## BaAl2Si2 (barium aluminum silicide) (space group I4/mmm, no. 139)
DFT-PBEsol results
formation enthalpy: -0.34 eV atom⁻¹

## SiH3Br (space group Cmc21, no. 36), at 4 GPa
PBEsol+D3 results
volume per atom: 12.5 Å^3/atom

## intermetallic LiNbRhGa (space group F-43m, no. 216)
DFT-PBEsol results
minimum optical phonon frequency ω_min at the Γ point (imaginary modes negative): 192.2 cm^-1
lattice thermal conductivity at 300 K, averaged over x, y and z: 26.32 W/m-K
directionally averaged lattice thermal conductivity at 300 K without isotope scattering: 27.39 W/m-K
Δn (n_e − n_o): 0.000

## ordered Si0.5Ge0.25Sn0.25 (space group P-4m2, no. 115)
DFT-HSE06 results
theoretical direct gap E_g,dir: 0.875 eV

## AgPbP (space group R3m)
DFT-r2SCAN results
remark: without LO-TO splitting
ω_max(Γ): 369 cm^-1

## SrMgHgN2 (strontium magnesium mercury nitride) (space group I4mm, no. 107)
DFT-r2SCAN results
hole effective mass (harmonic mean over directions): 0.613 m₀

## SrThF6 (strontium thorium fluoride) (space group R-3, no. 148)
DFT-r2SCAN results
volume per atom: 25.2 Å^3/atom

## PdTe (palladium telluride) (space group Cmcm, no. 63)
DFT-HSE06 results
density of states N(E) averaged over approximately E_F ± 0.4 eV: 0.421 states/eV per atom

## Na2CdGeSe2S2 (space group C2)
vdW-DF3-opt1 results
volume per atom: 22.3 Å^3/atom

## ScRhTe (space group F-43m), +0.75% biaxial strain in the (001) plane
DFT-HSE06 results
density ρ: 7.422 g cm⁻³
mean nearest-neighbour distance: 2.715 Å
smallest first-neighbour distance of rhodium: 2.715 Å
longest Rh bond length in the first coordination shell: 2.715 Å
strain component in the direction normal to (001): -0.684 %

## ordered RbIBr0.5Cl0.5 (space group Cm, no. 8), +1.12% shear strain between [001] and [010]
DFT-r2SCAN results
theoretical electronic band gap: 2.26 eV

## Ca3SiO5 (space group P-43m, no. 215)
MACE-MPA-0 (machine-learned potential) results
incompressibility: 100 GPa

## PbGeO4 (space group I-4m2, no. 119)
TASK results
theoretical direct gap E_g,dir: 1.437 eV

## Rb2AuCuSe2 (rubidium gold copper selenide) (space group C2/m, no. 12), on the lattice of Cs2AuCuSe2
r2SCAN+D3(BJ)-ATM results
minimum optical phonon frequency ω_min at the Γ point (imaginary modes negative): 24.93 cm^-1
average ε_∞: 4.152
direction-averaged n(0): 2.038

## In6N3S2O (space group C2/m, no. 12)
r2SCAN+rVV10 results
volume per atom: 15.8 Å^3/atom

## SnPtO4 (space group Cmmm)
MACE-MPA-0 (machine-learned potential) results
formation enthalpy: -1.19 eV atom⁻¹